Calculated properties

Crystal & Space group & System & Functional & Remark & Result \\
\hline
LiNbO3-type MgTiO3 & R3c & +2.25% uniaxial strain along [1-100], other dimensions held & rigid-ion Morse (force field) & - & energy relative to the unstrained structure 5.316 meV atom⁻¹; uniaxial stress (+ tensile, − compressive) 7.177 GPa \\
rhombohedral Bi8Te3 & R-3m & -1% strain applied along the [0001] axis & SevenNet-0+D3(BJ) (machine-learned potential) & - & energy relative to the unstrained structure 0.154 meV atom⁻¹; uniaxial stress (+ tensile, − compressive) -0.160 GPa \\
tetragonal InIr4Ca2Ge3 & P-4m2 & -1.2% strain applied along the [001] axis & MACE-MPA-0 (machine-learned potential) & - & energy relative to the unstrained structure 0.626 meV atom⁻¹; uniaxial stress (+ tensile, − compressive) -0.857 GPa \\
rhombohedral BeNaKGeCl6 & R3 & under biaxial strain of -1% in the (0001) plane & PET-OMat-S+D3(BJ) (machine-learned potential) & doubtful: it relaxed to a cell whose proportions differ from the given one's by over 8% & energy relative to the unstrained structure 0.347 meV atom⁻¹; average in-plane normal stress (+ tensile, − compressive) -0.208 GPa \\
rhombohedral Ga4HgAs4S & R3m & +2.4% (10-10) biaxial strain, out-of-plane dimension fixed & PBEsol & - & energy relative to the unstrained structure 12.43 meV atom⁻¹; average in-plane normal stress (+ tensile, − compressive) 3.530 GPa \\
Ti3Cu2In3 & P-62m & +0.8% biaxial strain in the (0001) plane & HSE06 & doubtful & energy relative to the unstrained structure 1.248 meV atom⁻¹; average in-plane normal stress (+ tensile, − compressive) 1.480 GPa \\
tetragonal Bi8O8Te3S & P4/mmm & shear strain of +3% between the [110] and [001] directions & r2SCAN & - & energy relative to the unstrained structure 0.559 meV atom⁻¹; σ_shear 0.390 GPa \\
monoclinic SrBaNH & Cm & under biaxial strain of -2% in the (010) plane & PBEsol & - & energy relative to the unstrained structure 4.118 meV atom⁻¹; average in-plane normal stress (+ tensile, − compressive) -1.540 GPa \\
calcite-type FeBO3 & R-3c & -2% strain applied along the [0001] axis & SevenNet-0 (machine-learned potential) & - & energy relative to the unstrained structure 1.775 meV atom⁻¹; uniaxial stress (+ tensile, − compressive) -3.053 GPa \\
monoclinic HfCs2F4Br2 & C2/m & under biaxial strain of +3% in the (001) plane & PBEsol & - & energy relative to the unstrained structure 2.916 meV atom⁻¹; average in-plane normal stress (+ tensile, − compressive) 0.651 GPa \\
monoclinic MnCr2 & C2/m & under biaxial strain of +3% in the (010) plane & PET-OMat-S (machine-learned potential) & - & energy relative to the unstrained structure 20.84 meV atom⁻¹; average in-plane normal stress (+ tensile, − compressive) 9.732 GPa \\
orthorhombic Zr2TiC2 & Immm & under biaxial strain of +3% in the (001) plane & PET-OMat-S (machine-learned potential) & - & energy relative to the unstrained structure 27.38 meV atom⁻¹; average in-plane normal stress (+ tensile, − compressive) 9.442 GPa \\
orthorhombic CuAgPdO4 & Imma & +1% (001) biaxial strain, out-of-plane dimension fixed & MACE-MPA-0 (machine-learned potential) & - & energy relative to the unstrained structure 1.470 meV atom⁻¹; average in-plane normal stress (+ tensile, − compressive) 1.869 GPa \\
tetragonal GaCu4Y5 & P4/mmm & -2.4% strain applied along the [001] axis & r2SCAN & doubtful & energy relative to the unstrained structure 4.145 meV atom⁻¹ \\
hcp Ni & P63/mmc & +2.25% shear strain between [0001] and [1-100] & SevenNet-l3i5 (machine-learned potential) & - & energy relative to the unstrained structure 1.131 meV atom⁻¹; σ_shear 1.483 GPa \\
trigonal Zn2CdO3 & P3m1 & +2.25% (10-10) biaxial strain, out-of-plane dimension fixed & BEEF-vdW & - & energy relative to the unstrained structure 10.15 meV atom⁻¹; average in-plane normal stress (+ tensile, − compressive) 5.159 GPa \\
monoclinic Al7Ti3 & C2/m & under biaxial strain of -3.6% in the (001) plane & EAM (force field) & - & energy relative to the unstrained structure 33.78 meV atom⁻¹; average in-plane normal stress (+ tensile, − compressive) -9.327 GPa \\
tetragonal In2Rh4HfSi & P4/mmm & under biaxial strain of -2% in the (001) plane & r2SCAN & doubtful & energy relative to the unstrained structure 8.242 meV atom⁻¹ \\
ZnCdTe2 & P-4m2 & -3% uniaxial strain along [110] & PET-OMat-S (machine-learned potential) & - & energy relative to the unstrained structure 2.528 meV atom⁻¹; uniaxial stress (+ tensile, − compressive) -0.793 GPa \\
ThBi & R-3m & +2% uniaxial strain along [0001] & PBEsol & doubtful & energy relative to the unstrained structure 2.759 meV atom⁻¹ \\
orthoenstatite-type MgGeO3 & - & under biaxial strain of -0.75% in the (001) plane & r2SCAN & - & energy relative to the unstrained structure 0.914 meV atom⁻¹; average in-plane normal stress (+ tensile, − compressive) -1.740 GPa \\
MgZnO2 & Cm & +0.8% biaxial strain in the (001) plane & PET-OMat-S (machine-learned potential) & - & energy relative to the unstrained structure 0.902 meV atom⁻¹; average in-plane normal stress (+ tensile, − compressive) 1.448 GPa \\
monoclinic Al6Ga2N4Sb3As & Cm & +3% strain applied along the [010] axis & PET-OMAD-S (machine-learned potential) & - & energy relative to the unstrained structure 6.659 meV atom⁻¹; uniaxial stress (+ tensile, − compressive) 3.534 GPa \\
TaNbPd & P4/nmm & -1.5% biaxial strain in the (001) plane & PET-OMat-S (machine-learned potential) & - & energy relative to the unstrained structure 6.536 meV atom⁻¹; average in-plane normal stress (+ tensile, − compressive) -4.098 GPa \\
monoclinic C5FeO5 & C2/c & +2% (001) biaxial strain, out-of-plane dimension fixed & r2SCAN+D3(BJ) & - & energy relative to the unstrained structure 0.775 meV atom⁻¹; average in-plane normal stress (+ tensile, − compressive) 0.347 GPa \\
cubic Ga4Mn & Im-3m & under biaxial strain of +1% in the (110) plane & SevenNet-0 (machine-learned potential) & not the ground state & energy relative to the unstrained structure 1.362 meV atom⁻¹; average in-plane normal stress (+ tensile, − compressive) 1.230 GPa \\
C40 VSi2 & P6222 & +1% (11-20) biaxial strain, out-of-plane dimension fixed & CHGNet 0.3.0 (machine-learned potential) & - & energy relative to the unstrained structure 2.530 meV atom⁻¹; average in-plane normal stress (+ tensile, − compressive) 3.327 GPa \\
WC-type NbN & - & shear strain of +1.5% between the [11-20] and [1-100] directions & PET-MAD-S 1.6 (machine-learned potential) & - & energy relative to the unstrained structure 1.213 meV atom⁻¹; σ_shear 2.481 GPa \\
L21 SnCuNi2 & - & -3% (111) biaxial strain, out-of-plane dimension fixed & CHGNet 0.3.0 (machine-learned potential) & - & energy relative to the unstrained structure 28.61 meV atom⁻¹; average in-plane normal stress (+ tensile, − compressive) -12.99 GPa \\
SnO2 & Fd-3m & -3.6% uniaxial strain along [110] & r2SCAN & - & energy relative to the unstrained structure 10.33 meV atom⁻¹; uniaxial stress (+ tensile, − compressive) -5.993 GPa \\
monoclinic Al7Co2Mn2 & C2/m & under biaxial strain of +2% in the (001) plane & PBEsol & - & energy relative to the unstrained structure 8.852 meV atom⁻¹; average in-plane normal stress (+ tensile, − compressive) 5.197 GPa \\
In7P2As3Sb2 & R3m & +1% uniaxial strain along [0001] & PET-OMat-S (machine-learned potential) & - & energy relative to the unstrained structure 0.699 meV atom⁻¹; uniaxial stress (+ tensile, − compressive) 0.746 GPa \\